First-principles data

Q: What does r2SCAN meta-GGA give for Mg4Pd3In8 [P-4m2]?
A: The ε1 at 633 nm is -29 and the ε2 at 633 nm is 14.

Q: What does r2SCAN+U give for Ca2V3O8 [C2/m]?
A: The electron DOS effective mass is 1.5 m0, the 300 K effective density of conduction-band states NC is 4.8e+19 cm⁻³, the separation between the lowest conduction band and the next one of the same spin is 0.48 eV, the energy separation to the opposite-spin conduction band minimum is 0.67 eV, the hole effective mass is 4.3 m0 and the density-of-states mass md* for holes is 5.0 m0.